r2SCAN+rVV10 gives SiH(NMe2)3 adsorbed on bare anatase TiO2(101) (coverage 0.86 per nm², intact) (remark: not checked against measurements; at best metastable, as a reacted form is lower in r2SCAN+rVV10) an adsorption energy E_ads (negative = exothermic) of -1.49 eV.

r2SCAN+rVV10//rev-vdW-DF2 gives CH₂CHCCH adspecies on the Si-terminated (011) surface of PtSi (cell axes b < a < c) (remark: the same calculation in rev-vdW-DF2 missed its lab check) an E_ads (negative if bound) of -3.32 eV and a formation energy referenced to gas-phase CH₄ and H₂ of 4.31 eV.

RPBE//rev-vdW-DF2 gives CH₃CHCH₂ on Ru(0001) (remark: the same calculation in rev-vdW-DF2 missed its lab check) an E_ads (negative if bound) of -0.36 eV and a formation energy referenced to gas-phase CH₄ and H₂ of 2.68 eV.

rev-vdW-DF2 predicts that CH3 adsorbed on Mo(110) precovered with 2.3 (Cp) per nm² (1.75 nm² cell) (remark: this method missed its lab check on clean surfaces) has an E_ads (negative if bound) of -2.64 eV.

HSE06-D3//r2SCAN+rVV10 predicts that WF6 adsorbed on dried amorphous SiO2, with strained, exposed Si and 1.4 free OH per nm² (coverage 0.69 per nm², intact) (remark: the same calculation in r2SCAN+rVV10 missed its lab check; one small patch, and a learned potential made the glass; the surface is metastable, as it has a lower form; at best metastable, as a reacted form is lower in r2SCAN+rVV10) has an adsorption energy E_ads (negative = exothermic) of -0.57 eV.

r2SCAN+rVV10//rev-vdW-DF2 gives SiCl3N(CH3)2 adsorbed on Ni/Si-terminated NiSi(111) (remark: the same calculation in rev-vdW-DF2 missed its lab check) an E_ads (negative if bound) of -0.87 eV and a formation energy, gas references CH₄, NH₃, SiH₄, HCl and H₂ of -1.87 eV.

rev-vdW-DF2 predicts that MeCpH adsorbed on Ir(111) (MeCpH: 1-methylcyclopentadiene) (remark: this method missed its lab check) has an E_ads (negative if bound) of -2.51 eV and a formation energy referenced to gas-phase CH₄ and H₂ of 3.96 eV.

rev-vdW-DF2//r2SCAN+rVV10 predicts that W(CO)6 adsorbed on chlorinated monoclinic HfO2(-111), with 2.3 terminal Cl and 6.9 bridging Cl per nm² (coverage 0.76 per nm², intact) (remark: not checked against measurements) has an adsorption energy E_ads (negative = exothermic) of -0.39 eV.

rev-vdW-DF2 gives H₂S adsorbed on the clean Rh(111) surface (coverage 1.01 per nm², intact) (remark: the same calculation in r2SCAN+rVV10 missed its lab check; at best metastable, as a reacted form is lower in r2SCAN+rVV10) an adsorption energy E_ads (negative = exothermic) of -1.03 eV.

rev-vdW-DF2 gives SiO/C54-TiSi₂(111) (Si-terminated) (remark: this method missed its lab check) an E_ads (negative if bound) of -2.28 eV and a reaction energy to form it from the gases H₂O, SiH₄ and H₂ of -0.97 eV.

ωB97M-V//r2SCAN+rVV10 gives SiH₂Cl₂/Ge(100)-(2×1)-H (one H bonded to each dimer atom) (coverage 0.78 per nm², intact) (remark: not checked against measurements) an adsorption energy E_ads (negative = exothermic) of -0.41 eV.

RPBE-D3//r2SCAN+rVV10 predicts that BCl3 adsorbed on bare α-Al2O3(0001) (coverage 0.73 per nm², intact) (remark: not checked against measurements; at best metastable, as a reacted form is lower in r2SCAN+rVV10; a bond of the surface opens) has an adsorption energy E_ads (negative = exothermic) of -1.80 eV.

HSE06-D3//r2SCAN+rVV10 predicts that adsorbed HfCl₄ on a fluorinated wz-ZnO (101̄0) surface carrying 11.9 F atoms per nm² (coverage 0.75 per nm², intact) (remark: not checked against measurements; the surface is metastable, as it has a lower form; at best metastable, as a reacted form is lower in r2SCAN+rVV10; a bond of the surface opens) has an adsorption energy E_ads (negative = exothermic) of -2.16 eV.

RPBE//rev-vdW-DF2 predicts that SiHF₃(ads) on Si-terminated WSi₂(112), tetragonal phase (remark: the same calculation in rev-vdW-DF2 missed its lab check) has an E_ads (negative if bound) of 0.09 eV and a reaction energy to form it from the gases HF, SiH₄ and H₂ of -3.43 eV.

r2SCAN+rVV10 gives SiMe3(NEt2) adsorbed on Si(100)-(2×1), with one Cl on each dimer atom (coverage 0.85 per nm², intact) (remark: not checked against measurements; the gap nearly closes, so it's sensitive to the cell and method) an adsorption energy E_ads (negative = exothermic) of -0.52 eV.

HSE06-D3//r2SCAN+rVV10 predicts that SiH₄/TiO₂-terminated tetragonal SrTiO₃(001) (clean) (coverage 0.83 per nm², intact) (remark: not checked against measurements; the real surface's reconstruction is left out) has an adsorption energy E_ads (negative = exothermic) of -1.66 eV.